Simulation summary

Within DFT-r2SCAN, glassy Al0.42Zr0.37Hf0.21O1.79 (remark: a learned potential made the glass) is found to have a static relative permittivity εr of 16.1. Within DFT-r2SCAN, glassy Si0.63Ba0.27Zr0.1OxNy (N/(N+O) = 0.22) (remark: a learned potential made the glass) is found to have a static relative permittivity εr of 9.72. glassy Ge29Si14Te57 was studied in DFT-r2SCAN (remark: a learned potential made the glass), where its static relative permittivity εr equals 19.9. glassy Hf0.74Ta0.14Ti0.12O2.07 was studied in DFT-r2SCAN (remark: a learned potential made the glass), where its static relative permittivity εr equals 19.2. Within DFT-r2SCAN, glassy Si0.9Al0.1O1.95 (remark: a learned potential made the glass) is found to have a static relative permittivity εr of 3.98. glassy Si0.62Ca0.38OxNy (N/(N+O) = 0.18) was studied in DFT-r2SCAN (remark: a learned potential made the glass), where its static relative permittivity εr equals 9.25.